Relaxed structures from a DFT study of a Si vacancy near the interface of Si3N4 on Si(111)

They can include metastable forms and reference structures, such as a clean host or a free molecule. Learned potentials proposed many of the starting structures, and made any amorphous part.

A periodic cell (H25N83Si171, charge +2), relaxed in r2SCAN:
279
Lattice="11.5491 0 0 0 13.3358 0 -0.9832 0.6514 26.3475" pbc="T T T"
Si 1.602 3.401 0.489
Si 7.414 6.511 0.452
Si 11.126 6.688 0.475
Si 3.605 6.939 0.577
Si 11.217 0.322 0.732
Si 5.266 3.611 0.696
Si 1.785 10.189 0.672
Si 5.686 10.223 0.724
Si 3.486 0.199 0.765
Si 9.319 10.251 0.933
Si 9.342 3.39 0.995
Si 7.484 0.2 1.153
Si 1.633 5.703 1.187
Si 11.313 9.01 1.271
Si 7.472 8.867 1.391
Si 5.432 5.769 1.533
Si 3.685 9.119 1.477
Si 1.571 12.409 1.497
Si 3.478 2.396 1.569
Si 7.255 2.494 1.615
Si 9.307 5.667 1.602
Si 5.46 12.423 1.557
Si 11.324 2.423 1.723
Si 9.428 12.437 1.809
Si 1.671 5.722 3.684
Si 11.327 9.044 3.729
Si 7.451 9.01 3.796
Si 3.64 9.1 3.847
Si 3.56 2.417 3.92
Si 5.513 5.771 3.905
Si 1.637 12.427 3.876
Si 5.487 12.443 3.904
Si 7.386 2.448 3.961
Si 11.313 2.41 4.038
Si 9.342 5.73 3.954
Si 9.43 12.422 4.093
Si 1.696 7.942 4.548
Si 3.567 4.645 4.649
Si 9.399 7.977 4.621
Si 7.425 11.279 4.609
Si 5.483 1.319 4.732
Si 11.319 4.657 4.673
Si 5.527 7.985 4.683
Si 11.337 11.243 4.7
Si 3.577 11.326 4.663
Si 1.679 1.286 4.764
Si 9.337 1.337 4.765
Si 7.405 4.643 4.765
Si 1.705 7.961 6.944
Si -0.244 4.648 7.048
Si 3.594 4.633 7.045
Si 5.523 7.996 7.037
Si 9.386 7.979 6.982
Si -0.219 11.314 7.044
Si 7.426 11.317 6.987
Si 3.604 11.367 7.029
Si 1.695 1.316 7.117
Si 5.518 1.332 7.092
Si 9.357 1.323 7.12
Si 7.424 4.635 7.131
Si 1.708 10.199 7.744
Si 9.365 10.212 7.721
Si 3.61 6.849 7.805
Si -0.228 6.876 7.76
Si 7.447 6.884 7.795
Si 5.51 10.23 7.81
Si -0.241 0.22 7.873
Si 3.624 0.241 7.926
Si 7.42 0.194 7.877
Si 1.669 3.545 7.883
Si 9.374 3.534 7.903
Si 5.494 3.524 7.959
Si 9.375 10.226 10.046
Si -0.228 6.88 10.104
Si 7.445 6.885 10.135
Si 1.719 10.235 10.069
Si 3.636 6.824 10.171
Si 5.515 10.23 10.174
Si -0.21 0.27 10.254
Si 3.644 0.297 10.312
Si 9.378 3.522 10.29
Si 1.665 3.573 10.269
Si 7.439 13.533 10.274
Si 5.517 3.524 10.393
Si -0.225 9.132 10.726
Si 3.581 9.061 10.843
Si 9.373 5.792 10.883
Si 7.47 9.114 10.854
Si 9.411 12.413 10.885
Si 1.739 12.45 10.933
Si 1.672 5.817 11
Si 5.582 5.778 11.077
Si 5.507 12.415 11.105
Si 7.473 2.39 11.187
Si -0.235 2.491 11.184
Si 3.527 2.514 11.267
Si -0.192 9.156 13.01
N 3.297 2.686 13.07
Si 9.377 5.871 13.2
Si 3.51 9.049 13.154
Si 7.411 9.062 13.172
Si 9.458 12.352 13.199
Si 1.833 12.615 13.277
Si 1.774 5.809 13.377
Si 5.568 5.663 13.483
Si 5.461 12.274 13.533
Si 7.625 2.392 13.651
Si -0.132 2.619 13.655
Si 3.589 4.308 13.89
Si 9.432 8.128 13.898
Si -0.071 11.353 13.907
Si 2.071 1.657 13.979
Si 5.435 8.045 14.021
Si 7.548 11.239 14.049
Si 1.574 8.066 14.102
Si -0.249 5.075 14.234
Si 3.428 11.118 14.198
Si 9.699 1.035 14.334
Si 5.788 1.057 14.444
Si 7.639 4.731 14.351
N 3.569 3.827 15.537
H 7.687 11.07 15.527
N 9.72 8.262 15.616
N 5.413 8.671 15.635
N 0.197 11.214 15.639
N 1.075 8.422 15.825
N 3.039 10.466 15.837
N -0.549 5.877 15.857
N 9.929 13.56 15.892
N 4.762 1 16.027
H 9.411 9.144 16.014
H 4.295 13.425 15.97
Si 3.224 2.225 16.089
N 8.046 4.867 16.057
H 6.167 8.326 16.227
Si -0.4 7.626 16.346
Si 1.361 10.099 16.347
H 7.819 2.022 16.365
N 6.889 2.326 16.635
H -0.399 3.147 16.606
Si 4.338 9.559 16.637
Si 9.688 5.027 16.661
Si -0.48 12.392 16.696
N 10.185 3.37 16.815
Si 7.016 3.992 17.231
Si 3.946 4.354 17.172
Si 8.854 13.273 17.22
N 7.098 13.013 17.252
Si 5.982 1.114 17.446
N 5.526 4.613 17.478
H 3.218 7.645 17.492
H 8.226 7.851 17.546
H 1.893 5.434 17.614
H 3.498 12.243 17.553
N 3.189 2.765 17.721
N 5.253 10.569 17.674
N 9.763 11.877 17.703
N 0.766 13.069 17.703
N 3.668 8.506 17.79
N 2.843 5.444 17.969
N 0.994 10.411 18.036
Si 6.645 11.49 18.044
H 0.574 0.665 18.053
N 10.865 8.139 18.071
N 9.577 5.788 18.197
Si 9.613 2.727 18.292
N 9.327 1.055 18.408
Si 9.297 7.419 18.436
N 7.884 10.355 18.535
N 3.252 12.12 18.527
N 8.101 3.592 18.59
Si 1.584 11.93 18.733
N 5.085 1.408 18.975
H 10.079 5.344 18.959
Si 0.105 9.329 19.061
H 0.143 3.493 19.159
Si 4.489 11.132 19.205
Si 9.278 11.195 19.172
Si 4.447 8.351 19.299
Si 3.675 2.521 19.355
N -0.642 2.912 19.423
N 6.142 8.107 19.353
H 7.293 1.033 19.512
N 5.911 12.079 19.465
Si 3.028 5.545 19.684
Si 7.358 9.243 19.684
Si 8.661 0.66 19.94
H 1.716 1.378 19.954
N 8.482 7.764 20.013
N 10.363 10.136 20.03
Si 7.747 4.17 20.145
N 3.695 7.077 20.096
N 4.011 4.115 20.182
N 6.557 5.406 20.244
Si 5.563 13.579 20.171
N 4.156 9.785 20.272
N 8.604 12.325 20.315
N 2.403 1.954 20.434
N 1.208 8.989 20.359
N 1.502 6.094 20.505
Si 6.818 6.998 20.464
N 1.51 11.958 20.457
Si 2.212 7.658 20.824
H 9.075 7.866 20.847
N 9.239 4.519 20.913
Si 10.346 3.159 21.012
N 9.129 1.821 21.13
N 6.727 3.227 21.193
Si 5.451 4.394 21.176
N 7.205 9.931 21.216
N 4.37 12.909 21.252
Si 1.368 10.47 21.386
N 6.543 0.66 21.554
Si 2.769 12.486 21.637
Si 7.753 11.535 21.729
N 0.322 3.905 21.764
Si 10.223 10.084 21.809
Si 0.645 5.566 21.886
Si 7.575 1.97 21.965
Si 3.781 9.623 22.047
N 6.515 7.348 22.131
Si 2.051 1.966 22.18
N 2.751 10.91 22.346
N 2.756 8.221 22.367
Si 9.396 5.039 22.506
N 10.689 6.197 22.511
N 0.161 10.42 22.533
Si 6.609 8.966 22.556
N 9.133 11.161 22.61
Si 5.485 13.126 22.57
N 2.414 13.683 22.74
N 5.147 4.983 22.826
N 9.607 8.688 22.767
N 6.541 11.894 23.009
H 2.596 5.473 23.069
N 5.089 9.547 23.076
N 0.584 1.921 23.178
N 3.311 2.7 23.212
N 8.027 5.498 23.312
N 1.678 5.875 23.261
N 9.93 3.6 23.366
Si 6.427 6.1 23.375
Si 0.085 3.527 23.479
N 7.789 1.91 23.655
Si 10.48 7.462 23.657
Si 1.978 7.528 23.774
Si 8.913 9.917 23.809
Si 3.28 1.084 24.01
Si 4.363 3.859 23.982
N 4.946 13.912 23.993
N 0.429 8.192 24.13
N 7.294 9.531 24.088
Si 5.952 10.656 24.083
Si 0.208 9.933 24.196
Si 6.336 1.535 24.556
Si 9.108 2.67 24.576
Si 0.572 1.712 24.89
N 5.578 2.995 24.851
N 10.186 10.162 24.916
Si 8.333 5.702 24.997
H 3.915 7.932 24.974
H 2.065 11.146 24.997
N 6.706 6.446 25.143
N 9.668 6.87 25.131
N 0.613 3.496 25.152
H 6.253 3.671 25.207
N 2.956 7.66 25.177
H 4.944 12.264 25.221
N 10.336 1.472 25.345
H 3.307 5.547 25.316
N 1.15 10.82 25.283
H 10.149 11.091 25.319
N 2.155 1.004 25.37
N 3.85 4.693 25.378
N 5.058 11.261 25.382
N 8.535 4.037 25.588
H 7.657 13.346 25.602
H 8.151 11.295 25.841
N 7.051 0.779 25.86

A periodic cell (H25N83Si171, charge +2), relaxed in r2SCAN:
279
Lattice="11.5491 0 0 0 13.3358 0 -0.9832 0.6514 26.3475" pbc="T T T"
Si 7.418 6.502 0.435
Si 1.606 3.399 0.481
Si 11.126 6.686 0.464
Si 3.605 6.939 0.563
Si 11.215 0.324 0.727
Si 5.264 3.612 0.675
Si 1.789 10.185 0.659
Si 5.691 10.227 0.713
Si 3.485 0.199 0.757
Si 9.319 10.254 0.927
Si 9.336 3.391 1.001
Si 7.485 0.201 1.148
Si 1.639 5.704 1.19
Si 11.317 9.012 1.258
Si 7.479 8.868 1.394
Si 5.443 5.772 1.529
Si 3.698 9.123 1.479
Si 1.578 12.412 1.506
Si 3.488 2.399 1.572
Si 7.255 2.495 1.627
Si 9.314 5.674 1.608
Si 5.464 12.428 1.561
Si 11.334 2.428 1.728
Si 9.432 12.438 1.809
Si 1.661 5.722 3.681
Si 11.32 9.045 3.719
Si 7.442 9.014 3.794
Si 3.632 9.104 3.846
Si 3.553 2.415 3.92
Si 5.503 5.773 3.898
Si 1.629 12.426 3.88
Si 5.477 12.447 3.906
Si 7.374 2.449 3.969
Si 11.301 2.41 4.04
Si 9.323 5.737 3.952
Si 9.42 12.424 4.091
Si 1.692 7.946 4.555
Si 9.397 7.986 4.628
Si 7.421 11.283 4.624
Si 3.563 4.65 4.656
Si 11.306 4.666 4.673
Si 5.525 7.989 4.692
Si 11.333 11.243 4.707
Si 3.575 11.332 4.683
Si 1.678 1.287 4.776
Si 5.48 1.321 4.755
Si 9.33 1.338 4.782
Si 7.395 4.647 4.776
Si 1.69 7.962 6.947
Si 3.578 4.629 7.049
Si 11.267 4.652 7.039
Si 5.509 7.999 7.042
Si 9.367 7.983 6.984
Si -0.234 11.316 7.049
Si 7.408 11.324 6.999
Si 3.593 11.374 7.047
Si 1.682 1.312 7.127
Si 5.502 1.331 7.113
Si 9.336 1.319 7.134
Si 7.398 4.628 7.138
Si 9.355 10.218 7.739
Si -0.242 6.881 7.771
Si 3.601 6.852 7.813
Si 7.437 6.881 7.806
Si 1.702 10.202 7.759
Si 5.503 10.232 7.838
Si -0.252 0.222 7.894
Si 7.408 0.196 7.921
Si 9.352 3.533 7.925
Si 1.637 3.557 7.867
Si 3.619 0.249 7.972
Si 5.477 3.524 7.995
Si -0.258 6.882 10.11
Si 7.422 6.879 10.142
Si 1.707 10.239 10.08
Si 9.354 10.23 10.059
Si 1.591 3.594 10.23
Si 3.619 6.822 10.172
Si 5.498 10.244 10.195
Si -0.229 0.267 10.27
Si 9.325 3.498 10.309
Si 7.404 13.529 10.316
Si 3.634 0.309 10.364
Si 5.487 3.507 10.431
Si -0.233 9.138 10.74
Si 9.358 5.776 10.902
Si 3.577 9.059 10.862
Si 7.461 9.108 10.868
Si 9.397 12.417 10.923
Si 1.655 5.827 11.004
Si 1.731 12.453 10.961
Si 5.566 5.773 11.097
Si -0.266 2.494 11.205
Si 5.502 12.403 11.206
Si 7.45 2.375 11.286
Si 3.435 2.573 11.265
N 3.019 2.865 12.977
Si -0.225 9.169 13.019
Si 9.343 5.812 13.216
Si 7.424 8.996 13.176
Si 3.492 9.063 13.168
Si 9.448 12.337 13.235
Si 1.848 12.641 13.294
Si 1.725 5.855 13.376
H 4.638 1.629 13.527
Si 5.534 5.641 13.496
Si 5.556 12.189 13.629
Si -0.162 2.586 13.668
Si 7.57 2.268 13.779
Si 3.514 4.335 13.897
Si 9.435 8.062 13.893
Si -0.054 11.371 13.914
Si 2.047 1.701 14.011
Si 5.426 8.029 14.023
Si 1.557 8.092 14.104
Si 7.586 11.13 14.081
Si -0.257 5.052 14.245
Si 3.469 11.137 14.216
Si 9.662 1.055 14.351
Si 7.622 4.65 14.369
Si 5.603 1.024 14.453
N 3.538 3.813 15.517
N 9.716 8.234 15.607
N 5.411 8.659 15.633
H 7.781 10.936 15.551
N 0.2 11.213 15.641
N 1.068 8.427 15.822
N 3.043 10.448 15.829
N -0.545 5.87 15.853
N 9.932 13.561 15.897
N 4.774 1.089 16.049
H 9.405 9.127 15.981
Si 3.356 2.137 16.072
N 8.047 4.866 16.062
H 6.164 8.312 16.225
Si -0.399 7.621 16.346
Si 1.372 10.105 16.347
H 7.956 2.017 16.468
H -0.377 3.168 16.623
Si 4.342 9.561 16.637
N 7.009 2.307 16.676
Si 9.685 5.026 16.661
Si -0.475 12.402 16.696
N 10.199 3.374 16.814
Si 7.03 3.959 17.238
Si 3.928 4.315 17.151
N 7.108 13.003 17.24
Si 8.848 13.269 17.221
Si 5.951 1.125 17.348
N 5.521 4.55 17.456
H 3.233 7.633 17.485
H 8.224 7.859 17.543
H 1.903 5.429 17.61
H 3.565 12.443 17.611
N 3.173 2.748 17.704
N 5.267 10.555 17.678
N 9.777 11.879 17.706
N 0.782 13.067 17.692
N 3.67 8.501 17.786
H 0.659 0.692 17.986
N 2.855 5.439 17.959
N 1.009 10.414 18.037
Si 6.652 11.501 18.032
N 10.868 8.149 18.066
N 9.589 5.801 18.19
Si 9.624 2.725 18.286
N 9.347 1.053 18.41
Si 9.3 7.429 18.428
N 7.892 10.36 18.536
N 3.271 12.139 18.534
N 8.133 3.612 18.605
Si 1.607 11.94 18.719
H 10.107 5.363 18.944
N 5.103 1.411 18.964
H 0.168 3.49 19.135
Si 0.114 9.336 19.056
Si 4.501 11.137 19.189
Si 9.285 11.199 19.167
Si 3.695 2.502 19.322
Si 4.449 8.354 19.292
N -0.62 2.918 19.407
N 6.145 8.112 19.353
H 7.311 1.045 19.525
N 5.924 12.074 19.47
Si 3.043 5.538 19.671
Si 7.36 9.251 19.679
Si 8.678 0.664 19.936
H 1.683 1.443 19.934
N 8.486 7.769 20.009
N 10.37 10.137 20.03
Si 7.762 4.178 20.148
N 3.702 7.076 20.092
N 4.02 4.111 20.175
N 6.567 5.409 20.242
Si 5.579 13.59 20.151
N 4.156 9.789 20.265
N 8.62 12.327 20.319
N 2.412 1.952 20.43
N 1.211 8.988 20.36
N 1.52 11.955 20.45
N 1.51 6.091 20.501
Si 6.826 7.002 20.455
Si 2.218 7.656 20.814
H 9.081 7.869 20.839
N 9.254 4.521 20.922
Si 10.361 3.164 20.983
N 9.153 1.826 21.134
N 6.745 3.235 21.2
Si 5.456 4.388 21.158
N 7.213 9.932 21.218
N 4.381 12.929 21.251
Si 1.375 10.475 21.379
N 6.56 0.662 21.555
Si 2.783 12.489 21.62
Si 7.758 11.544 21.72
N 0.318 3.906 21.766
Si 10.228 10.091 21.802
Si 0.653 5.567 21.879
Si 7.591 1.973 21.957
Si 3.786 9.627 22.033
N 6.523 7.349 22.128
Si 2.062 1.956 22.166
N 2.758 10.914 22.344
N 2.761 8.221 22.363
Si 9.41 5.036 22.511
N 10.699 6.2 22.515
Si 6.614 8.968 22.55
N 0.166 10.424 22.53
N 9.136 11.163 22.611
Si 5.495 13.133 22.559
N 2.417 13.675 22.741
N 5.153 4.979 22.82
N 9.613 8.691 22.769
N 6.546 11.897 23.01
H 2.606 5.484 23.052
N 5.091 9.546 23.073
N 0.594 1.922 23.178
N 3.316 2.696 23.212
N 8.033 5.496 23.311
N 1.685 5.873 23.259
N 9.942 3.625 23.408
Si 6.431 6.098 23.358
Si 0.092 3.528 23.475
N 7.795 1.921 23.657
Si 10.486 7.466 23.65
Si 1.981 7.531 23.761
Si 8.915 9.92 23.803
Si 3.289 1.081 24
Si 4.368 3.859 23.969
N 4.955 13.912 23.996
N 0.433 8.194 24.137
N 7.297 9.531 24.09
Si 5.955 10.657 24.072
Si 0.208 9.934 24.186
Si 6.339 1.542 24.549
Si 9.107 2.678 24.579
Si 0.582 1.711 24.884
N 5.577 3 24.86
N 10.188 10.169 24.919
Si 8.334 5.702 24.988
H 3.912 7.952 24.968
H 2.057 11.168 24.981
N 6.706 6.443 25.139
N 9.669 6.869 25.131
N 0.628 3.492 25.157
H 6.26 3.679 25.195
N 2.958 7.666 25.173
H 4.939 12.263 25.207
H 3.304 5.55 25.301
N 1.153 10.822 25.279
H 10.153 11.111 25.293
N 2.161 1 25.37
N 10.341 1.476 25.353
N 3.847 4.697 25.367
N 5.065 11.263 25.379
N 8.524 4.042 25.603
H 7.654 13.353 25.598
H 8.145 11.298 25.84
N 7.056 0.791 25.861

A periodic cell (H25N83Si171, charge +1, net moment 1 μB), relaxed in r2SCAN:
279
Lattice="11.5491 0 0 0 13.3358 0 -0.9832 0.6514 26.3475" pbc="T T T"
Si 7.42 6.508 0.442
Si 1.608 3.399 0.489
Si 11.13 6.69 0.468
Si 3.607 6.939 0.567
Si 11.222 0.325 0.734
Si 5.267 3.61 0.689
Si 1.787 10.19 0.664
Si 5.688 10.223 0.719
Si 3.49 0.199 0.766
Si 9.319 10.256 0.93
Si 9.339 3.394 1.006
Si 7.489 0.202 1.153
Si 1.637 5.703 1.188
Si 11.315 9.014 1.265
Si 7.476 8.869 1.394
Si 5.439 5.773 1.528
Si 3.689 9.12 1.477
Si 1.578 12.411 1.505
Si 3.484 2.398 1.575
Si 7.255 2.495 1.623
Si 9.312 5.676 1.604
Si 5.466 12.424 1.558
Si 11.328 2.427 1.731
Si 9.434 12.439 1.813
Si 1.657 5.721 3.679
Si 11.317 9.047 3.724
Si 7.44 9.013 3.797
Si 3.628 9.102 3.844
Si 3.551 2.415 3.922
Si 9.328 5.74 3.948
Si 5.5 5.774 3.896
Si 1.628 12.428 3.881
Si 5.479 12.445 3.903
Si 7.377 2.449 3.965
Si 11.301 2.41 4.044
Si 9.42 12.423 4.095
Si 3.556 4.648 4.648
Si 1.686 7.942 4.55
Si 9.392 7.985 4.628
Si 7.418 11.281 4.621
Si 5.478 1.32 4.742
Si 11.3 4.663 4.673
Si 5.518 7.988 4.687
Si 11.331 11.244 4.707
Si 3.572 11.33 4.672
Si 1.673 1.286 4.776
Si 9.327 1.336 4.78
Si 7.396 4.65 4.758
Si 1.683 7.956 6.942
Si 3.568 4.631 7.037
Si 11.26 4.65 7.042
Si 5.5 7.997 7.037
Si 9.364 7.984 6.986
Si -0.236 11.316 7.049
Si 7.404 11.321 6.997
Si 3.59 11.371 7.036
Si 1.679 1.313 7.127
Si 5.504 1.331 7.097
Si 9.333 1.318 7.134
Si 7.402 4.637 7.115
Si 1.697 10.194 7.744
Si 9.35 10.217 7.733
Si 3.591 6.845 7.807
Si -0.251 6.878 7.771
Si 7.426 6.883 7.797
Si 5.494 10.229 7.827
Si -0.257 0.221 7.893
Si 3.618 0.246 7.95
Si 5.481 3.533 7.948
Si 9.336 3.531 7.922
Si 1.629 3.556 7.865
Si 7.401 13.529 7.912
Si -0.266 6.881 10.115
Si 7.41 6.884 10.134
Si 1.704 10.229 10.063
Si 9.351 10.234 10.054
Si 1.585 3.593 10.233
Si 3.608 6.813 10.167
Si 5.49 10.238 10.187
Si -0.235 0.262 10.272
Si 3.64 0.316 10.336
Si 9.3 3.498 10.309
Si 7.394 13.53 10.309
Si 5.505 3.531 10.363
Si -0.244 9.138 10.732
Si 3.567 9.047 10.847
Si 9.336 5.78 10.89
Si 7.451 9.111 10.854
Si 1.739 12.444 10.921
Si 9.382 12.417 10.912
Si 1.641 5.822 11.009
Si 5.555 5.775 11.093
Si -0.293 2.496 11.187
Si 3.479 2.599 11.188
Si 5.488 12.396 11.187
Si 7.404 2.373 11.277
N 3.201 2.849 12.924
Si -0.222 9.177 13.013
Si 9.293 5.843 13.203
Si 3.484 8.992 13.154
Si 7.406 9.012 13.163
Si 9.443 12.339 13.225
Si 1.92 12.579 13.248
Si 1.704 5.806 13.39
Si 5.516 5.648 13.505
Si -0.412 2.667 13.633
Si 5.534 12.15 13.611
Si 7.337 2.256 13.79
Si 3.02 1.366 13.901
Si 3.518 4.321 13.91
Si 9.411 8.09 13.881
Si -0.045 11.392 13.901
Si 5.426 8.017 14.015
Si 1.533 8.057 14.092
Si 7.581 11.139 14.069
H 0.853 2.042 14.166
Si -0.326 5.077 14.216
Si 3.476 11.05 14.184
Si 9.496 1.051 14.342
Si 7.573 4.648 14.36
Si 5.31 0.942 14.473
N 3.543 3.78 15.536
H 7.765 10.945 15.541
N 9.695 8.26 15.6
N 5.416 8.659 15.624
N 0.208 11.224 15.628
N -0.584 5.885 15.839
N 1.051 8.424 15.813
N 3.045 10.425 15.822
N 9.905 13.566 15.882
H 9.395 9.158 15.972
Si 3.405 2.097 16.132
N 8.029 4.854 16.054
N 4.776 0.978 16.188
H 6.181 8.323 16.207
Si -0.423 7.631 16.331
Si 1.371 10.101 16.334
H 7.939 2.021 16.426
H -0.381 3.183 16.613
Si 4.348 9.553 16.634
N 7 2.302 16.679
Si 9.664 5.03 16.651
Si -0.472 12.414 16.676
N 10.197 3.384 16.815
Si 7.024 3.954 17.241
Si 3.93 4.309 17.161
Si 8.864 13.268 17.232
N 7.138 12.994 17.28
Si 5.995 1.101 17.398
N 5.521 4.553 17.477
H 3.241 7.627 17.489
H 8.218 7.871 17.55
H 1.904 5.425 17.626
H 3.582 12.472 17.622
N 3.189 2.749 17.743
N 5.275 10.549 17.679
N 9.795 11.877 17.705
N 0.787 13.067 17.681
N 3.683 8.493 17.787
H 0.7 0.703 17.951
N 2.859 5.438 17.969
N 1.014 10.412 18.029
Si 6.661 11.494 18.046
N 10.861 8.152 18.061
N 9.569 5.804 18.184
Si 9.63 2.729 18.285
N 9.368 1.054 18.416
Si 9.296 7.433 18.427
N 7.903 10.357 18.543
N 3.276 12.14 18.532
N 8.134 3.606 18.609
Si 1.61 11.941 18.71
H 10.079 5.357 18.939
N 5.134 1.422 19.012
Si 0.118 9.335 19.049
H 0.165 3.514 19.133
Si 4.502 11.132 19.183
Si 9.299 11.2 19.165
Si 4.458 8.351 19.294
Si 3.72 2.504 19.353
N -0.614 2.929 19.406
N 6.154 8.11 19.361
H 7.333 1.053 19.541
N 5.922 12.068 19.479
Si 3.054 5.536 19.679
Si 7.37 9.25 19.686
Si 8.697 0.665 19.941
H 1.669 1.505 19.932
N 8.493 7.768 20.015
N 10.378 10.137 20.031
N 3.71 7.075 20.097
N 4.032 4.116 20.196
Si 7.768 4.171 20.153
Si 5.587 13.58 20.175
N 6.577 5.406 20.255
N 4.159 9.786 20.264
N 8.632 12.327 20.319
N 2.425 1.95 20.449
N 1.216 8.986 20.355
N 1.528 11.954 20.446
N 1.516 6.09 20.505
Si 6.835 7 20.463
Si 2.224 7.656 20.813
H 9.092 7.867 20.842
N 9.259 4.52 20.926
Si 10.37 3.168 20.985
N 9.17 1.825 21.142
N 6.753 3.228 21.211
Si 5.468 4.388 21.174
N 7.219 9.935 21.223
N 4.391 12.932 21.273
Si 1.38 10.474 21.373
N 6.586 0.643 21.57
Si 2.788 12.489 21.624
Si 7.763 11.549 21.723
N 0.322 3.908 21.77
Si 10.233 10.092 21.802
Si 0.657 5.569 21.881
Si 7.606 1.967 21.965
Si 3.79 9.625 22.033
N 6.53 7.349 22.133
Si 2.073 1.949 22.179
N 2.761 10.911 22.341
N 2.764 8.22 22.363
Si 9.416 5.036 22.516
N 10.703 6.202 22.514
N 0.172 10.423 22.528
Si 6.62 8.968 22.552
N 9.141 11.165 22.612
Si 5.507 13.129 22.578
N 5.162 4.98 22.831
N 9.618 8.693 22.769
N 2.425 13.668 22.755
N 6.552 11.889 23.023
H 2.608 5.478 23.062
N 5.096 9.543 23.073
N 0.603 1.923 23.183
N 3.328 2.69 23.221
N 8.04 5.497 23.316
N 1.688 5.872 23.263
N 9.95 3.627 23.413
Si 6.439 6.099 23.367
Si 0.099 3.529 23.481
N 7.809 1.918 23.664
Si 10.491 7.468 23.652
Si 1.986 7.531 23.763
Si 8.919 9.92 23.804
Si 3.298 1.076 24.012
Si 4.377 3.856 23.979
N 4.966 13.913 24.009
N 0.438 8.195 24.134
N 7.302 9.526 24.093
Si 5.957 10.649 24.08
Si 0.214 9.936 24.186
Si 6.353 1.543 24.557
Si 9.119 2.68 24.587
Si 0.589 1.713 24.891
N 5.592 3.001 24.862
N 10.193 10.167 24.916
Si 8.341 5.704 24.995
H 3.919 7.938 24.971
H 2.061 11.163 24.988
N 6.713 6.445 25.143
N 9.675 6.873 25.131
N 0.635 3.493 25.16
H 6.271 3.682 25.202
N 2.962 7.663 25.173
H 4.944 12.257 25.213
H 3.303 5.539 25.309
N 1.152 10.826 25.279
H 10.16 11.102 25.304
N 2.167 1 25.377
N 10.35 1.477 25.356
N 3.853 4.691 25.375
N 5.061 11.256 25.381
N 8.531 4.043 25.605
H 7.664 13.35 25.606
H 8.15 11.3 25.841
N 7.068 0.79 25.867
